First-principles data

A surface Al atom (bonded to 3 N, and to O of the adsorbate; 0.1 Å above the adsorbate-free surface's top heavy atom) beside reacted MoO2Cl2 (split into ClMoO2 (on Al and N) and Cl (on Al)) on clean AlN(101̄0) surface (surface coverage 1.08 nm⁻²) was studied in HSE06 ΔSCF on r2SCAN+rVV10 geometries (remark: its lab check passed, but had no case like this; other products may be lower), where its aluminum 2p3/2 core-electron binding energy shift (ΔCEBE) from the same level in the substrate equals 0.83 eV. EtOH adsorbed on TiN(111), with a full layer of O in the places of the next N, and H on one O in three (coverage 1.08 per nm², intact) was studied in vdW-DF2 (remark: not checked against measurements; an idealized termination), where its adsorbate binding energy E_b (more negative = stronger binding) equals -0.67 eV. Within r2SCAN+rVV10//rev-vdW-DF2, an adlayer of N(CH3)2 on Si-terminated Mo5Si3(110) (1.01 nm² cell) (remark: not checked against measurements; the surface itself rearranges; a forced packing, past saturation) is found to have an average formation energy ΔE_form per adsorbed species at 8.0 adsorbates/nm², with gaseous CH₄, NH₃ and H₂ as references of 3.15 eV. the gas-phase dissociation GeMe2F2⁻ → GeMeF2⁻ + CH3 was studied in ωB97M-V//ωB97X-D3(BJ) (remark: not checked against measurements; the ion is at best metastable; a dipole-bound anion wouldn't show in this basis), where its ΔE of dissociation at 0 K equals 0.75 eV. Within DD-RSH-CAM, the point defect Siᵢ in GeAsSe (Pnna) (remark: a lower state may be missing; the guest may have taken a host atom's site; this method missed its lab check on levels) is found to have a zero-phonon transition energy for electron capture by the q = +1 defect of 1.31 eV, a lattice reorganization energy λ (e⁻ capture, initial q = +1) of 0.18 eV, an emission peak energy for radiative electron capture in charge state +1 of 1.13 eV and a full width at half maximum of the emission band at 300 K for electron capture at charge +1 of 0.24 eV. The etch step Cl2(g) → 2 Cl (each on 1 Ir) (Cl2 breaking its Cl-Cl bond) on clean IrO₂(110) surface (1.20 nm² surface cell) was studied in r2SCAN+rVV10, where its zero-point energy correction to the pre-reaction adsorption energy equals 0.04 eV and its zero-point vibrational energy correction to the reaction energy, separated reactants to product equals 0.06 eV. The inclusion of four cubically stacked layers on (0001) in Ge (P63/mmc) (both faces together) was studied in HSE06 on r2SCAN geometries (remark: not checked against measurements), where its fault energy per unit area equals -148 mJ/m². Within r2SCAN meta-GGA, B1-phase Al₀.₈₃Sc₀.₁₇N with Ga occupying 33.3% of cation sites (σ = 0, single SQS configuration, Al₂₄Ga₁₆Sc₈N₄₈) is found to have an a lattice parameter of 4.190 Å.